Calculated properties

intermetallic RuCuAl in F-43m; r²SCAN; compression modulus: 157 GPa